Simulation summary

When the reaction MoO(Cp)* → MoO* + (Cp)* on Mo(110) is calculated with optB88-vdW//rev-vdW-DF2 (remark: the same calculation in rev-vdW-DF2 missed its lab check), the activation energy from the adsorbed reactant is 0.88 eV.
When the reaction CH2OH* → CH2* + OH* on Ni/Si-terminated NiSi(111) is calculated with optB88-vdW//rev-vdW-DF2 (remark: the same calculation in rev-vdW-DF2 missed its lab check), the activation energy from the adsorbed reactant is 0.58 eV.